Computed values

Calculations on NH2/NH3-terminated GaN(0001) (3:1, one ligand on every top Ga) after NH2-to-Br exchange at 8.6 sites/nm² (1.05 nm² slab cell) with r2SCAN+rVV10 (remark: a rebuilt layer, which a real surface needn't reach; the polar slab has an unscreened field) yield a mean Bader charge of added Br bonded to 1 Ga of -0.54 e and a r(Br-Ga), average bond length for added Br atoms bonded to 1 Ga of 2.329 Å.